DFT results

Task: estimate the HSE result for a Si–Mg defect pair (Si_{Hf}–Mg_{Hf}) in o-HfO2 (Pca2_1, No. 29) (lowest-energy configuration for each charge state) (remark: the supercell may bias an open shell's anisotropy; its two charges lie on unlike sites or axes; it may have changed its form; not checked against measurements).
Answer: defect level E(-2/-3) − E_v, (001) biaxial strain of +2% 4.918 eV

Q: What does HSE give for a Zn–Li defect pair (Zn_{Ga}–Li_{Zn}) in GaInO4Zn (P2/m, No. 10) (cation-ordered cell, minimum-energy defect configuration for every charge state) (remark: the supercell may bias an open shell's anisotropy; its two charges lie on unlike sites or axes; it may have changed its form; a charge isn't stable at this strain; not checked against measurements)?
A: The defect level E(+1/0) − E_v, (001) biaxial strain of +2% is -0.173 eV.

Q: What does HSE give for a vacancy–F defect pair (Vac_{Si}–F_{C}) in 4H-CSi (lowest-energy configuration for each charge state) (remark: it may have changed its form; not checked against measurements)?
A: The defect level E(0/-1) − E_v, (001) biaxial strain of +2% is 1.940 eV.

Task: estimate the HSE result for a vacancy–O defect pair (Vac_{N}–O_{N}) in wurtzite AlN (lowest-energy configuration for each charge state) (remark: its two charges lie on unlike sites or axes; it may have changed its form; not checked against measurements).
Answer: defect level E(0/-1) − E_v, (001) biaxial strain of +2% 4.835 eV

Q: What does HSE give for interstitial Zn in zinc-blende SiGe (F-43m) (an ordered alloy, in its lowest form at each charge) (remark: a charge isn't stable at this strain; not checked against measurements)?
A: The defect level E(+2/+1) − E_v, (001) biaxial strain of +2% is -0.040 eV.

Task: estimate the HSE result for an O vacancy defect (Vac_{O}) in sinoite (N2OSi2) (lowest-energy configuration for each charge state) (remark: the supercell may bias an open shell's anisotropy; it may have changed its form; not checked against measurements).
Answer: defect level E(0/-1) − E_v, (001) biaxial strain of +2% 5.443 eV

Task: estimate the HSE result for Al on Hf's site next to C on O's site in HfZrO4 (Pc) (an ordered alloy, in its lowest form at each charge) (remark: the supercell may bias an open shell's anisotropy; a charge isn't stable at this strain; not checked against measurements).
Answer: defect level E(+3/0) − E_v, (001) biaxial strain of +2% 3.555 eV

Q: What does HSE give for a substitutional Hg impurity at the Si site (Hg_{Si}) in β-N4Si3 (lowest-energy configuration for each charge state) (remark: the supercell may bias an open shell's anisotropy; it may have changed its form; not checked against measurements)?
A: The defect level E(-1/-2) − E_v, (001) biaxial strain of +2% is 1.570 eV.

Task: estimate the HSE result for an O–Al defect pair (O_{i}–Al_{La}) in hexagonal La2O3 (P-3m1, No. 164) (lowest-energy configuration for each charge state) (remark: the pair may not be bound; the supercell may bias an open shell's anisotropy; it may have changed its form; not checked against measurements).
Answer: defect level E(+1/0) − E_v, (001) biaxial strain of +2% 1.046 eV